Calculated properties

According to PBE0-D3(BJ), the gas-phase reaction Sc(C5Me5)3 → Sc(C5Me5)2 + C5Me5 has a closest Sc···C distance to the leaving ligand in the undissociated reactant of 2.405 Å, a longest Sc-C bond length to the leaving ligand in the reactant of 4.138 Å, a total bond order to the leaving ligand (Wiberg-Mayer analysis) of 0.61, a relaxed force constant of the breaking bond of 69 N/m, a Bader charge of the leaving ligand in the reactant of -0.69 e and an electronic dissociation energy to frozen fragments of 318 kJ mol⁻¹.
According to r²SCAN, the Cu-Cu pair (Cu on Al's site) in Al [Fm-3m] (108-site supercell) (remark: this method missed its lab check on indium's pairs in Cu and Ag; may not be converged with the k-mesh) has a binding energy Eb in the most energetically favorable arrangement identified (positive values indicate attraction) of 0.049 eV.
At the BEEF-vdW on rev-vdW-DF2 geometries level, an ordered monolayer of the thiol C12H26S (R-SH → RS* + ½ H2, R = dodecyl) on bare Cu(111) surface (surface density 5.21 molecules per nm², 2 in each cell) (remark: not checked against measurements) shows a work function of the bare surface of 4.99 eV.
At the CCSD(T)//ωB97X-D3(BJ) level, the dissociation of gaseous P(SiH₃)₃ into P(SiH₃)₂ and SiH₃ (remark: not checked against measurements) shows a bond strength (BDE, 0 K) of 3.13 eV.
According to r²SCAN+rVV10, a freestanding (201)-oriented antipolar Pbca ZrO₂ thin film with a thickness of 5 cation layers (indexing cell: 10.1 × 5.3 × 5.1 Å, adsorbates: none) (remark: not checked against measurements; it may have no barrier to the lower form; only metastable) has an average bond length d_avg of O coordinated to 2 metal atoms at the surface with higher E_vac of 2.00 Å, a mean net atomic charge from Bader analysis for oxygen bonded to 2 cations at the surface with the higher vacuum energy level of -1.26 e, an average bond length d_avg of O coordinated to 3 metal atoms at the surface with higher E_vac of 2.13 Å and a mean net atomic charge from Bader analysis for oxygen bonded to 3 cations at the surface with the higher vacuum energy level of -1.31 e.
According to scalar-relativistic MP2, the Rh–Bi pair (neutral atoms, isolated) (lowest electronic state found, relative to the separated-atom limit) (remark: not checked against measurements) has an interatomic potential at 1 Å of 317.9 eV and an interatomic potential at 1.1 Å of 205.9 eV.
According to ωB97M-V//ωB97X-D3(BJ), gaseous Rh(NMe2) (name: (dimethylamido)rhodium) (remark: not checked against measurements) has an ionisation energy (vertical) of 6.82 eV.
According to rev-vdW-DF2//r²SCAN+rVV10, the reaction O-H* + MoCl5 → O-MoCl4* + HCl at a full inhibitor layer of methanesulfonic acid (bound by MeSO3H + OH* → CH3SO3* + H2O; 3.4 per nm²) on a-SiO₂ (4.1 OH/nm²) (in-plane cell area 1.45 nm²) (remark: not checked against measurements; a higher saddle may lie on the way; one patch of a glass that a learned potential made; the slab has a lower form) has an apparent barrier (transition state vs. separated reactants) of 2.07 eV, an activation barrier relative to the adsorbed state of 2.68 eV and a change in transition-state energy on inhibition, inhibited minus uninhibited, most favourable site on each surface of 2.38 eV.
At the PBE0-D3(BJ)/SMD//B3LYP-D4 with 12 explicit outer waters level, the aqueous equilibrium [Co(H2O)6]²⁺ + C6H4N3⁻ ⇌ [Co(C6H4N3)(H2O)5]⁺ + H2O (ligand, in any protonation state: benzotriazole) (remark: the same calculation in ωB97M-V/SMD missed its lab check; the method's mean absolute error on like measurements is 2.2 log units) shows a binding constant expressed as log10 K at 25 °C of 4.9.
According to r²SCAN, wurtzite GaN alloyed with Y at 41.7% of the cation sites (zero stress, single Ga₂₈Y₂₀N₄₈ SQS, homogeneous polarization switching via the nonpolar h-BN-like phase) has a Ps = ΔP/2 along the c axis of 99.7 μC/cm2.
At the PBEsol on r²SCAN+rVV10 geometries level, a metal–ferroelectric–metal stack (P4mm PbTiO₃ (001) film, NiAl (001) electrodes with Ni termination, short-circuited) (single-domain PbO-terminated slab, 17 cation layers thick, CsCl-type NiAl constrained to the slab's in-plane lattice, abrupt contacts) (remark: the same calculation in r2SCAN+rVV10 missed its lab check; a band edge may be pinned at the Fermi level; includes any change in the interface's bonding) shows an electron barrier with polarization pointing away from the electrode minus that with it pointing toward the electrode of 0.63 eV.
According to HSE, an arsenic-on-sulfur substitution in zinc-blende cadmium(II) sulfide (atoms exchanged with reservoirs of the pure elements) (remark: not checked against measurements) has a formation energy (EF = Eg/2) of 2.61 eV, an equilibrium charge state for a mid-gap Fermi level of -1 e, a defect formation energy at the valence band maximum (q = +3) of 1.23 eV, a defect formation energy at the valence band maximum (q = +1) of 2.07 eV, a defect formation energy at the valence band maximum (q = 0) of 2.66 eV and a defect formation energy at the valence band maximum (q = -1) of 3.67 eV.